Q: What does optB88-vdW//rev-vdW-DF2 give for the reaction MoH2Cp2* → MoH2(cyclo[CCHCHCHCH])(Cp)* + H* on Mo(110) precovered with 1.7 (Cp) per nm² (in-plane cell area 1.75 nm²) (remark: the same calculation in rev-vdW-DF2 missed its lab check on clean surfaces' barriers)?
A: The energy barrier for the surface reaction from the adsorbed initial state is 1.00 eV and the transition-state energy referenced to the vapor-phase reactant is -2.99 eV.

Task: estimate the r2SCAN+rVV10//rev-vdW-DF2 result for the reaction CHNH* → CNH* + H* on Ru(10-15) (remark: the same calculation in rev-vdW-DF2 missed its lab check).
Answer: energy barrier for the surface reaction from the adsorbed initial state 0.13 eV